## MoOF₂ adsorbed on the Mo (110) facet
rev-vdW-DF2 results
remark: some starts fell apart, so it may be short-lived
d_min(Mo_ads-Mo_surf): 2.51 Å
d(F_ads–Mo_surf), shortest: 2.25 Å
d(O_ads–Mo_surf), shortest: 2.09 Å
d_max(Mo-F) within the adsorbate: 1.98 Å
d_Mo–O of the adsorbed species: 2.08 Å